Relaxed structures from a DFT study of an N vacancy near the interface of SiO2 on GaN(1-100)

They can include metastable forms and reference structures, such as a clean host or a free molecule. Learned potentials proposed many of the starting structures, and made any amorphous part.

A periodic cell (Ga160H8N159O140Si70, charge +3), relaxed in HSE06:
537
Lattice="12.7344 10.3688 0 -12.7344 10.3688 0 -0.7418 0.9081 25.2844" pbc="T T T"
N -1.844 4.698 0.422
N -1.839 15.07 0.425
Ga -1.831 2.723 0.584
N 4.577 4.837 0.639
Ga -1.804 7.935 0.637
Ga 1.393 8.046 0.595
N -1.882 9.889 0.65
N 10.854 9.886 0.641
N -11.27 10.034 0.602
N 1.462 10.034 0.603
Ga -1.828 13.099 0.592
N 4.57 15.202 0.63
Ga -1.799 18.302 0.647
Ga 1.394 18.413 0.602
Ga 1.405 2.792 0.675
N -5.027 4.61 0.701
N 1.396 4.745 0.666
Ga -5.004 8.018 0.681
Ga 7.744 8.017 0.685
Ga 1.404 13.166 0.68
N -5.017 14.977 0.702
N 1.395 15.116 0.672
Ga -8.186 8.054 0.794
Ga 4.554 8.06 0.798
N -8.112 10.009 0.825
N 4.621 10.012 0.83
Ga -8.139 13.247 0.796
Ga 4.591 13.248 0.797
N -5.036 9.986 0.903
N 7.697 9.984 0.904
Ga -5 13.064 0.933
Ga 7.728 13.065 0.929
Ga -0.215 0.236 1.483
Ga -3.403 5.361 1.529
Ga -0.256 5.422 1.451
Ga -0.216 10.611 1.481
Ga -3.394 15.732 1.538
Ga -0.252 15.796 1.464
N -0.223 2.187 1.568
Ga -6.57 5.426 1.642
Ga 6.178 5.424 1.642
Ga 2.969 5.479 1.58
N -3.397 7.31 1.613
N -0.186 7.375 1.581
N -0.222 12.558 1.577
Ga 2.968 15.851 1.587
N -3.39 17.68 1.627
N -0.184 17.746 1.592
N -6.577 7.369 1.684
N 2.919 7.42 1.668
N 6.164 7.368 1.678
Ga -9.746 10.649 1.68
Ga -3.389 10.583 1.712
Ga 9.348 10.579 1.709
Ga 2.986 10.654 1.679
N -3.329 12.525 1.727
N 9.401 12.523 1.718
N -9.752 12.601 1.678
N 2.98 12.602 1.685
N 2.92 17.791 1.675
Ga -6.587 10.634 1.827
Ga 6.15 10.639 1.826
N -6.618 12.573 1.83
N 6.111 12.575 1.832
N -0.231 4.786 3.344
Ga -0.226 2.819 3.398
N -3.395 4.775 3.412
N 2.971 4.811 3.432
Ga -3.4 7.974 3.433
Ga -0.205 8.012 3.398
N -0.208 9.975 3.375
Ga -0.224 13.201 3.406
N -3.384 15.147 3.422
N -0.228 15.16 3.353
N 2.97 15.185 3.438
Ga -0.202 18.379 3.418
N -0.208 20.344 3.373
Ga -3.369 2.82 3.504
Ga 2.969 2.851 3.488
Ga -9.793 8.028 3.495
Ga -6.58 8.002 3.513
Ga 2.94 8.031 3.478
Ga 6.174 8.003 3.497
Ga 9.354 7.973 3.455
N -3.383 9.93 3.524
N 9.349 9.931 3.521
N -9.766 9.986 3.497
N 2.966 9.986 3.5
Ga -3.362 13.196 3.513
Ga 2.967 13.232 3.494
N -6.574 15.171 3.492
N 6.149 15.175 3.494
N -6.582 9.951 3.609
N 6.149 9.951 3.609
Ga -6.578 13.22 3.595
Ga 6.148 13.227 3.597
Ga -1.798 5.411 4.316
Ga 1.35 5.427 4.31
Ga 1.351 10.634 4.344
Ga -1.787 15.795 4.34
Ga 1.352 15.807 4.332
N -1.777 2.182 4.401
N 1.357 2.208 4.372
Ga -4.971 5.424 4.379
Ga 4.555 5.436 4.374
N -8.194 7.394 4.428
N -4.971 7.37 4.42
N -1.785 7.364 4.357
N 1.354 7.383 4.404
N 4.544 7.384 4.398
N 7.763 7.37 4.423
Ga -11.382 10.617 4.355
Ga -8.192 10.617 4.445
Ga -4.964 10.601 4.445
Ga -1.775 10.605 4.36
Ga 4.543 10.629 4.437
Ga 7.772 10.601 4.441
Ga 10.961 10.591 4.366
N -1.771 12.556 4.415
N 1.356 12.583 4.383
N 7.772 12.56 4.448
Ga -4.96 15.793 4.383
Ga 4.545 15.819 4.394
N -1.777 17.743 4.392
N 1.356 17.756 4.415
N -8.193 12.574 4.451
N -4.955 12.56 4.452
N 4.536 12.578 4.461
Ga -1.808 2.825 6.213
Ga 1.362 2.828 6.196
N -4.978 4.793 6.233
N -1.81 4.789 6.187
N 1.362 4.797 6.185
N 4.566 4.802 6.23
Ga -4.99 8.018 6.245
Ga -1.833 8.02 6.15
Ga 1.367 8.048 6.203
Ga 4.594 8.032 6.19
Ga 7.771 8.018 6.246
N -11.365 9.979 6.209
N -1.782 9.967 6.224
N 1.366 9.988 6.211
N 10.946 9.968 6.221
Ga -1.796 13.217 6.229
Ga 1.363 13.232 6.206
N -4.97 15.162 6.238
N -1.795 15.167 6.205
N 1.364 15.178 6.197
N 4.557 15.178 6.245
Ga -1.779 18.381 6.227
Ga 1.371 18.389 6.243
Ga -8.188 8.023 6.261
N -8.183 9.975 6.272
N -4.969 9.969 6.282
N 4.544 9.974 6.273
N 7.756 9.968 6.277
Ga -8.169 13.209 6.253
Ga -4.963 13.206 6.265
Ga 4.556 13.231 6.265
Ga 7.763 13.207 6.261
N -0.22 2.192 7.135
Ga -6.572 5.439 7.149
Ga -3.388 5.421 7.143
Ga -0.23 5.405 7.096
Ga 2.958 5.416 7.09
N -0.21 7.37 7.147
Ga -9.785 10.603 7.145
Ga -0.206 10.653 7.114
Ga 2.946 10.658 7.116
N -9.78 12.568 7.13
N 2.948 12.587 7.15
Ga -6.564 15.798 7.144
Ga -0.216 15.808 7.148
Ga 2.95 15.816 7.14
Ga -0.208 20.965 7.139
N -6.584 7.389 7.176
N -3.366 7.383 7.163
N 2.952 7.381 7.159
N 6.141 7.388 7.175
Ga -6.583 10.614 7.157
Ga -3.373 10.62 7.155
Ga 6.156 10.623 7.152
Ga 9.363 10.609 7.151
N -6.569 12.575 7.169
N -3.372 12.57 7.191
N -0.212 12.581 7.161
N 6.159 12.575 7.169
N 9.353 12.569 7.183
Ga -3.374 15.799 7.152
N -3.371 17.751 7.165
N -0.2 17.76 7.21
N 2.953 17.768 7.209
Ga -0.55 8.146 8.803
Ga 3.302 8.159 8.82
N 2.98 4.8 8.941
Ga -9.733 13.15 8.942
Ga -0.268 2.774 8.95
N -3.388 4.797 8.997
N -0.257 4.788 8.958
Ga -6.605 8.027 9.009
Ga -3.436 8.029 8.984
Ga 6.208 8.032 9.001
N -9.776 9.998 8.992
N -6.584 9.978 8.986
N -3.368 9.978 9.005
N -0.216 9.976 8.984
N 2.969 9.987 8.979
N 6.142 9.974 8.986
N 9.349 9.98 8.991
Ga -6.557 13.22 8.989
Ga -3.387 13.22 9.021
Ga -0.215 13.216 8.987
Ga 2.957 13.22 8.971
Ga 6.166 13.229 8.989
Ga 9.328 13.207 9.014
N -6.568 15.18 8.997
N -3.376 15.166 9.004
N -0.216 15.167 9
N 2.949 15.172 8.98
N 6.168 15.178 8.998
Ga -3.351 18.393 8.989
N -0.203 20.358 8.99
Ga -0.177 18.399 9.056
Ga 2.954 18.41 9.058
N -1.816 2.204 9.945
N 1.368 2.238 9.859
Ga 1.364 5.014 9.852
Ga -4.975 5.41 9.948
Ga 4.57 5.438 9.889
N -4.98 7.366 9.886
N 7.772 7.367 9.88
Ga -11.354 10.586 9.937
Ga -8.176 10.599 9.914
Ga -5.003 10.643 9.877
Ga -1.807 10.647 9.945
Ga 1.385 10.551 9.946
Ga 4.584 10.643 9.924
Ga 7.745 10.64 9.88
Ga 10.94 10.603 9.912
N 1.373 12.513 9.872
N -8.155 12.572 9.881
N 4.565 12.577 9.876
Ga -4.958 15.78 9.941
Ga 1.369 15.844 9.915
Ga 4.553 15.826 9.879
Ga -1.829 5.397 9.96
N -8.188 7.408 9.987
N -1.773 7.366 9.978
N 4.521 7.399 10.014
N -4.987 12.596 9.957
N -1.794 12.583 9.957
N 7.735 12.595 9.959
Ga -1.798 15.796 9.957
N -1.776 17.75 9.957
N 1.401 17.788 10.085
Ga 1.387 13.259 11.637
Ga 1.377 2.83 11.678
N 4.542 4.843 11.694
N 1.366 4.898 11.7
Ga 7.774 8.05 11.665
Ga -4.957 8.053 11.669
N -8.197 9.977 11.731
N -5.008 9.998 11.674
N 4.544 9.988 11.731
N 7.722 9.992 11.677
N 10.953 9.962 11.727
Ga -8.177 13.237 11.683
Ga 4.57 13.248 11.677
N 1.362 15.21 11.725
N 4.565 15.194 11.685
Ga -1.802 2.847 11.784
N -4.942 4.796 11.813
N -1.836 4.802 11.803
Ga -1.752 8.015 11.819
N 1.397 9.891 11.764
N -11.342 9.958 11.762
N -1.767 9.961 11.768
Ga -5.021 13.225 11.819
Ga 7.717 13.22 11.824
Ga -1.79 13.25 11.792
N -4.953 15.165 11.798
N -1.826 15.186 11.814
Ga -1.769 18.379 11.784
Ga -8.158 8.04 11.855
Ga 4.565 8.072 11.904
Ga 1.416 18.397 12.024
N -9.777 12.617 12.532
N 2.96 12.617 12.527
N -0.169 2.156 12.619
N -6.478 7.353 12.618
N 6.231 7.354 12.629
Ga -3.426 10.619 12.596
Ga 9.334 10.591 12.595
N -3.391 12.543 12.644
N -0.148 12.527 12.616
N 9.337 12.525 12.646
Ga 2.981 5.455 12.684
N -3.393 7.452 12.684
Ga -9.764 10.621 12.732
Ga -6.601 10.568 12.674
Ga -0.195 10.595 12.677
Ga 6.161 10.571 12.687
Ga 3.003 10.681 12.697
N -6.643 12.535 12.73
N 6.098 12.527 12.732
Ga -6.582 15.766 12.663
Ga 2.986 15.806 12.661
Ga 6.146 15.768 12.667
N -3.413 17.808 12.652
Ga -0.202 20.914 12.701
Ga -0.232 5.349 12.753
Ga -3.399 5.457 12.844
Ga -0.21 15.746 12.772
Ga -3.396 15.829 12.822
Ga 1.41 8.334 12.908
N -0.233 17.7 12.914
N -0.277 7.261 12.998
N 3.102 17.757 13.104
N 3.111 7.407 13.272
H -3.373 12.811 13.629
H 9.369 12.784 13.632
H 2.838 10.173 14.139
O -0.17 4.334 14.245
O 2.827 4.466 14.153
O 0.147 9.4 14.176
O 6.076 9.546 14.191
O -6.643 9.557 14.187
O -3.598 9.832 14.192
O 9.168 9.792 14.188
H -9.833 10.3 14.215
Si -9.847 13.249 14.18
Si 2.906 13.258 14.177
O -6.773 14.802 14.18
O 2.88 14.835 14.155
O 5.988 14.79 14.185
Si 0.035 2.753 14.265
Si -6.373 7.989 14.266
Si 6.394 7.985 14.284
Si -3.541 8.242 14.278
Si 0.054 13.119 14.265
Si -6.976 13.231 14.344
Si 5.767 13.223 14.346
O -0.212 14.687 14.259
Si -3.499 18.569 14.261
O -0.208 19.989 14.268
Si -0.568 18.454 14.529
O -3.228 5.103 14.619
Si -0.606 7.978 14.609
O -3.343 15.439 14.591
O 1.509 2.291 14.781
O 1.53 12.67 14.786
O 4.279 12.727 14.814
O -8.464 12.76 14.826
O -7.527 7.085 14.937
O -4.913 7.639 14.901
O 7.85 7.63 14.896
Si 3.632 17.866 14.903
O -2.115 18.137 14.934
O 5.282 7.07 15.015
Si 3.715 7.455 15.028
O -2.15 7.921 15.022
O -1.013 12.188 15.042
O -1.09 1.924 15.058
O -6.058 12.551 15.441
O 6.67 12.535 15.45
O -9.034 8.929 15.689
O 0.119 7.267 15.833
O 3.727 8.912 15.751
O 2.848 16.826 15.842
O 0.171 17.759 15.768
O 2.913 6.415 15.945
Si -3.356 4.727 16.186
Si -3.405 15.059 16.155
O -2.431 13.804 16.427
O -4.818 4.141 16.499
Si -1.363 2.291 16.611
O -2.333 3.55 16.592
Si -1.409 12.602 16.563
O -4.868 14.528 16.557
Si 7.294 13.075 16.839
Si -5.497 13.089 16.861
O 8.282 11.854 17.114
O -4.544 11.856 17.198
O 0.044 2.711 17.262
O -3.098 5.886 17.274
Si -8.832 9.17 17.304
O -2.015 11.333 17.339
O -0.066 13.107 17.281
O -3.047 16.166 17.265
Si 3.916 9.175 17.363
O 10.787 11.396 17.413
Si 0.105 17.958 17.394
Si 0.116 7.537 17.46
Si 2.791 16.784 17.479
Si 2.824 6.4 17.582
O 0.452 9.114 17.555
O 0.409 19.532 17.59
O -9.938 10.296 17.657
O 2.807 10.304 17.688
O 1.252 16.951 17.934
O 1.272 6.552 18.003
O -9.099 7.708 17.959
O 3.641 7.72 18.034
O -7.445 9.629 18.02
O 5.309 9.634 18.047
O -6.503 13.337 18.077
O 6.346 13.309 18.102
O 3.431 15.464 18.139
Si -3.388 11.441 18.2
Si 9.367 11.431 18.193
O -1.247 17.658 18.195
O 3.465 5.091 18.252
O -1.236 7.282 18.264
Si -11.287 9.989 18.497
Si 1.439 9.979 18.492
Si -2.599 16.891 18.634
Si -2.616 6.54 18.669
Si 0.434 2.503 18.817
O -3.717 10.039 18.843
O 9.017 10.007 18.778
Si 0.42 12.871 18.805
O 0.753 11.314 19.017
O 1.687 13.779 19.03
O 1.638 3.474 19.122
O -11.912 11.337 19.076
O -3.794 17.866 19.106
O -3.79 7.523 19.158
O -3.238 12.632 19.28
O 9.41 12.584 19.327
Si 3.114 14.391 19.323
Si 3.1 3.997 19.406
O -8.603 13.14 19.449
O 4.188 13.204 19.396
Si -7.012 12.922 19.546
Si 5.647 9.839 19.65
Si -7.1 9.85 19.619
Si 5.763 12.923 19.55
O -0.797 2.934 19.745
O 1.832 9.018 19.7
O 1.85 19.373 19.685
Si 8.566 8.883 19.828
O -6.67 11.387 19.849
O -0.727 13.314 19.829
Si -4.187 8.905 19.871
O 6.041 11.381 19.885
O -2.308 5.591 19.959
O -2.292 15.977 19.953
O -5.799 8.976 20.068
O 6.958 8.971 20.07
Si -2.141 2.38 20.424
Si -2.11 12.768 20.437
O 4.321 9.53 20.548
O -8.42 9.576 20.534
O -6.346 13.793 20.743
Si -9.809 8.78 20.848
O 6.418 13.767 20.769
O 3.08 15.061 20.783
O 3.11 4.643 20.873
O 3.281 7.208 20.914
Si 2.915 8.76 20.853
O 3.332 17.611 20.924
O -1.854 11.278 20.966
O 10.906 11.269 20.951
O -4.574 5.326 21.175
O 5.463 5.817 21.233
O -3.314 9.095 21.237
O 9.449 9.079 21.186
O -4.573 15.702 21.161
O 5.461 16.151 21.22
Si -2.979 5.059 21.342
Si -2.974 15.445 21.332
O -2.652 3.478 21.484
Si 3.867 5.875 21.547
O -2.655 13.862 21.482
Si -6.048 15.162 21.544
Si 3.864 16.243 21.52
Si 6.689 15.147 21.555
O -0.676 8.988 21.778
Si -2.022 9.91 21.802
O -0.666 19.346 21.779
Si -2.01 20.268 21.783
O 2.065 9.14 22.16
O -10.667 9.152 22.153
O -2.395 5.736 22.727
O -2.393 16.118 22.721
Si 0.581 9.285 22.791
Si 0.587 19.651 22.793
O 3.483 5.796 23.127
O -12.423 10.866 23.124
O 0.317 10.87 23.118
O 3.48 16.148 23.103
O -6.032 15.057 23.169
O 6.7 15.053 23.179
O -2.201 10.419 23.32
O 10.518 10.412 23.297
O -4.518 11.039 23.832
O 8.211 11.037 23.829
O -10.105 11.262 23.85
O -7.304 11.072 23.891
O 5.426 11.065 23.894
O 2.629 11.258 23.853
O -4.466 6.614 23.966
O -4.46 16.981 23.965
Si -2.861 6.457 24.105
O -7.112 6.821 24.139
Si -2.855 16.829 24.106
O 5.634 6.825 24.15
O 0.546 8.425 24.155
O 0.554 18.793 24.158
Si -5.839 5.861 24.253
Si -2.987 11.403 24.286
Si 9.746 11.395 24.276
Si -11.638 11.655 24.258
Si 1.096 11.657 24.258
Si -5.831 16.227 24.253
O -2.643 2.588 24.365
O 0.786 2.847 24.365
Si 4.043 6.625 24.375
O -2.285 7.909 24.375
O -2.639 12.963 24.374
O 0.787 13.217 24.37
Si 4.032 16.982 24.359
O -2.282 18.281 24.38
O -9.269 8.087 24.524
O 3.475 8.099 24.528
H -5.708 8.736 24.452
H 7.049 8.733 24.457
Si -5.872 11.538 24.54
Si 6.859 11.533 24.541
Si -8.702 11.67 24.497
Si 4.032 11.669 24.5
O -8.652 13.262 24.546
O 4.077 13.26 24.548
O -5.775 13.108 24.659
O 6.947 13.104 24.659
H 0.687 5.988 24.985
H 0.684 16.362 24.991
